We ran DFT-PBEsol on the (112̄0) surface plane of TaW₄Mo intermetallic (P3̄m1, No. 164) (11.2 Å thick film) and found that its computed energy gap is 0.0 eV. We ran DFT-HSE06 on the (112̄0) surface plane of CaZnPH (P6₃mc, No. 186) (7.9 Å thick film) and found that its computed energy gap is 2.3 eV. We ran BEEF-vdW on hafnium tantalum molybdenum germanide (Hf₂TaMoGe₂) (Pmc2₁, No. 26) and found that its computed energy gap is 0.0 eV. We ran optB86b-vdW on the (1 0 0) surface plane of ordered Sn₀.₅Ge₀.₅O₂ (Pmmm, No. 47) (7.6 Å thick film) and found that its computed energy gap is 0.4 eV. We ran DFT-r2SCAN on the (001) surface of Hf2Co3Si4 (P21/c) (9.6 Å film) and found that its computed energy gap is 0.0 eV. When the (0 1 0) surface plane of indium gallium aluminum antimonide (InGaAl₃Sb₅) (Imm2, No. 44) (6.6 Å thick film) is calculated with DFT (LDA) (remark: doubtful: the gap is so narrow that the bands may be crossed or inverted), the computed energy gap is 0.0 eV. We ran r2SCAN+SOC on the (1 1 0) surface plane of NbRh₂Al₃ intermetallic (P4/mmm, No. 123) (4.2 Å thick film) and found that its computed energy gap is 0.0 eV. We ran DFT-HSE06 on titanium telluride (TiTe) (P6̄m2, No. 187) and found that its computed energy gap is 0.0 eV. We ran DFT-HSE06 on Ir2ZnAl (P4/mmm) and found that its computed energy gap is 0.0 eV. We ran HSE06+D3(BJ) on a sheet of NbO2I (Pnma) (1 layer) and found that its computed energy gap is 1.8 eV. We ran r2SCAN+SOC on ruthenium tantalum niobium carbide (Ru₂TaNbC₃) (P1̄, No. 2) and found that its computed energy gap is 0.0 eV. When silver copper aluminum telluride (AgCuAl₂Te₄) (I4̄2m, No. 121) is calculated with GW (G0W0 from HSE06), the computed energy gap is 1.6 eV.